1. GdNiB4 (space group Cmmm): r2SCAN meta-GGA shear modulus 149 GPa, Young's modulus 356 GPa
2. CsTa(PO4)2 (space group C2/m): r2SCAN meta-GGA formation energy -2.69 eV per atom